Calculated properties

Crystal & Symmetry & Case & measured & Theory & Remark & Result \\
\hline
Rh₃Ga₂S₂ & R-3m & - & - & HSE06 & - & computed VBM–CBM gap 0.0 eV \\
(110) BaLa₂Zn₃ surface & P4/mmm & 10.7 Å thin film & - & optB88-vdW & doubtful: it includes the strain energy of another functional's geometry & γ_surf 1.0 J m-2 \\
BaPd₆Si₄ & P-6m2 & As at the Si position (AsSi) (8-fold site), 1/12 substitution & - & optB88-vdW & doubtful: it includes the strain energy of another functional's geometry & ΔE_sub 0.3 eV \\
SnTe3 & P4/nmm & (001) surface, 12.9 Å film & - & PBEsol & - & γ_surf 0.2 J m-2 \\
BaCaCdAsBi & Cmc2₁ & - & - & PBEsol & - & average volume per atom 31 Å3/atom \\
ordered Sn₀.₅Ge₀.₅ & Cm & neutral Sn-site vacancy (VSn) (next to 3 Ge and 1 Sn), 36-atom cell, Ge-rich growth conditions & - & BEEF-vdW & doubtful: it includes the strain energy of another functional's geometry & formation energy E_f 1.0 eV \\
V₃Mo₃B₄ & C2 & Nb at the vanadium position (Nb_V) (6-fold site), 1/9 substitution & - & r2SCAN & - & length of lattice vector a 8.269 angstrom; lattice parameter b 8.309 angstrom; length of lattice vector c 3.115 angstrom; average nearest-neighbor distance at the 6-coordinate dopant site 2.358 angstrom; ΔV_atom/V_atom 1.504 % \\
(100) InGa₃Al₂N₆ surface & C2 & 14.4 Å thin film & - & PET-OMAD-S (machine-learned potential) & - & γ_surf 2.0 J m-2 \\
Nb3Au & P4/mmm & (110) surface, 11.9 Å film & bulk Nb3Au (phase not stated): band gap 0 eV (a metal, no gap) & r²SCAN+SOC & - & computed VBM–CBM gap 0.0 eV \\
TaNbO₅ & P2₁/m & - & - & vdW-DF-cx & doubtful: it includes the strain energy of another functional's geometry & formation energy -2.9 eV atom⁻¹ \\
Ge₆SnSe₈ & - & I at the Se position (ISe) (site 4 of 4) in a sheet, 1/16 substitution & - & r2SCAN & - & work function 4.8 eV \\
MgIn₂VO₆ & R3 & neutral Mg-on-In antisite defect (Mg_In) (site 2 of 2), 40-atom supercell & - & LDA & - & density of states within about 0.4 eV of the Fermi energy 0.323 states/eV per atom; spin polarisation in the vicinity of the Fermi level 82.67 %; total magnetization of the cell 3 μ_B; largest local spin magnetic moment μ_spin 0.803 μ_B \\
Cu3AgCd2Ge2Se4Te4 & P1 & - & - & r2SCAN & - & average volume per atom 27 Å3/atom \\
BiSbOS₂ & Cmme & - & - & r²SCAN+D3(BJ) & - & length of lattice vector a 5.495 angstrom; lattice parameter b 5.520 angstrom; length of lattice vector c 13.63 angstrom \\
Ti2W3 & - & (0001) film, about 9 Å thick ({111} on the underlying cubic axes), with Al for the outermost Ti & - & r2SCAN & - & density of states within about 0.2 eV of the Fermi energy 0.995 states/eV per atom \\
HfCu₄Zn & F-43m & Ti at the Hf position (TiHf), 1/4 substitution & - & r2SCAN & - & density of states within about 0.4 eV of the Fermi energy 0.328 states/eV per atom \\
Au3Ag2In4 & P3m1 & (11-20) surface, 9.0 Å film & - & HSEsol & doubtful: it includes the strain energy of another functional's geometry & γ_surf 0.8 J m-2 \\
ZrPtSi & Pnma & In at the Si position (InSi), 1/8 substitution & - & r2SCAN & - & length of lattice vector a 6.677 angstrom; lattice parameter b 3.952 angstrom; length of lattice vector c 7.635 angstrom; average nearest-neighbor distance at the 9-coordinate dopant site 2.796 angstrom; ΔV_atom/V_atom 2.616 % \\
Sc₅Sb₃S & P-31m & Cl at the S position (ClS), 1/6 substitution & - & r2SCAN & - & ΔE_sub 0.8 eV \\
(11-20) YNbN₂ surface & P6₃/mmc & 7.9 Å thin film & - & MS1 & doubtful: it includes the strain energy of another functional's geometry & γ_surf 2.3 J m-2 \\
Zr2Ni3Sn2 & R3m & neutral Sn vacancy (7-fold site), 28-atom cell & - & mTASK & - & density of states within about 0.4 eV of the Fermi energy 0.414 states/eV per atom \\
ZrFeCo₄ & F-43m & - & - & r²SCAN+rVV10 & doubtful: the average over energy may be far from the value at the Fermi level itself, and can even change the other way & density of states within about 0.4 eV of the Fermi energy 0.914 states/eV per atom; spin polarisation in the vicinity of the Fermi level -56.97 % \\
HfPtPdCu & I-4m2 & - & - & PET-MAD-S 1.6 (machine-learned potential) & - & lowest q = 0 optical phonon frequency ν_opt (minus sign if imaginary) 123.3 1/cm \\
(110) Cs₂Te₃ surface & Cmc2₁ & 6.9 Å thin film & - & PBEsol & - & γ_surf 0.2 J m-2 \\